Calculated properties

[PBEsol] tetragonal UPd5Al2 (I4/mmm, No. 139), +2.25% biaxial strain in the (110) plane: lattice constant a = 4.127 Å, lattice constant c = 15.01 Å, density = 10.71 g/cm³, mean distance to the nearest neighbour = 2.654 Å, shortest distance from Pd to its first shell of neighbours = 2.588 Å, longest distance from Pd to its first shell of neighbours = 3.228 Å
[r2SCAN] monoclinic Cr3WTi2C6 (C2/m, No. 12), -4.5% uniaxial strain along [010]: lattice constant a = 5.327 Å, lattice constant b = 8.709 Å, lattice constant c = 5.161 Å, density = 7.485 g/cm³, mean distance to the nearest neighbour = 2.078 Å, shortest distance from Cr to its first shell of neighbours = 2.059 Å